Computed values

When the indium lithium oxide InLiO in Pmmm (at a pressure of 9 GPa) is calculated with WC, the density of states within about 0.4 eV of the Fermi level is 0.140 states/eV per atom. We ran B3LYP on the gallium nitride GaN and found that its calculated band gap is 3.6 eV. As measured, GaN (P63mc) has a band gap of 3.39 eV (bulk). We ran PBE on the thallium telluride Tl₂Te₅ in I4/m and found that its elastic constant C33 is 33.82 GPa, its elastic constant C44 is 2.50 GPa, its longitudinal speed of sound in a polycrystal is 1.688 km/s, its transverse speed of sound in a polycrystal is 0.970 km/s and its elastic Debye temperature is 95.63 K. When MgAg₂In intermetallic in Fm3̄m (-4.5% [111] uniaxial strain, lateral dimensions fixed) is calculated with PBE+D3 (remark: doubtful: the k-mesh, or the interpolation on it, may be too coarse), the density of states within about 0.2 eV of the Fermi level is 0.202 states/eV per atom and the mean Fermi velocity is 14.15 10⁵ m/s. We ran PBEsol on the nickel zinc oxide Ni₂ZnO₄ in I4₁/a and found that its volume is 10 Å³/atom. We ran PBE+D4 on Sb2SSeI2 in Pmn21 (-1.2% uniaxial strain along [010]) and found that its mean electron mass is 0.32 m_e. When the tin carbide SnC in Pnnm is calculated with SevenNet-l3i5 (machine-learned potential), the lowest optical phonon at the zone centre (negative if imaginary) is -127.8 cm⁻¹. We ran PBE on AgAu2N in P4/mmm (+1% biaxial strain in the (001) plane) and found that its lowest optical phonon at the zone centre (negative if imaginary) is -25.58 cm⁻¹. We ran SCAN on the tungsten zirconium germanide WZrGe₂ in P4/mmm (at a pressure of 5 GPa) and found that its calculated band gap is 0.0 eV. When ordered HfI₁.₅Br₁.₅ in Pm is calculated with r2SCAN, the calculated band gap is 0.0 eV. We ran LDA on a sheet of SnO (-0.5% biaxial strain in its plane) and found that its electron affinity is 3.3 eV. When Ni3Pb2S2 in R-3m (+2% biaxial strain in the (0001) plane) is calculated with r2SCAN, the energy relative to the unstrained cell is 3.949 meV/atom and the mean in-plane stress, positive in tension is 1.868 GPa.